DFT results

RbRhSe2 (space group R-3m); r2SCAN; V/N 24.1 Å³ per atom
Mg4VPd15 (space group P4/mmm); r2SCAN; V/N 15.0 Å³ per atom
CsLiPuTe3 (space group Cmcm); r²SCAN+rVV10; V/N 35.9 Å³ per atom
La6Ir3Ge (space group P21/m); r2SCAN; V/N 29.5 Å³ per atom
Rb2Mo3O9(SeO3) (space group P63); r2SCAN; V/N 15.5 Å³ per atom
CaCuAl (space group P-62m); r2SCAN; V/N 19.8 Å³ per atom
Co2NiCu (space group R-3m); r2SCAN; V/N 10.9 Å³ per atom
Cs2Se2Br (space group C2/m); r²SCAN+rVV10; V/N 41.0 Å³ per atom
Ba2In3Bi4 (space group Cmce); r²SCAN+rVV10; V/N 33.3 Å³ per atom
Rb3LiZn2F9 (space group P-3m1); r2SCAN; V/N 13.6 Å³ per atom
BaTc2F11 (space group I4/mcm); r2SCAN; V/N 17.0 Å³ per atom
C19H14FN3O3 (space group P-1); r²SCAN+rVV10; V/N 9.9 Å³ per atom
Cs2KPa2O7 (space group I4/mmm); r2SCAN; V/N 19.2 Å³ per atom
BaPt6B2 (space group P6/mmm); r2SCAN; V/N 17.3 Å³ per atom
MgTiRhZn (space group P4mm); r2SCAN; V/N 15.7 Å³ per atom
Ni4GeP (space group Pnma); r2SCAN; V/N 11.4 Å³ per atom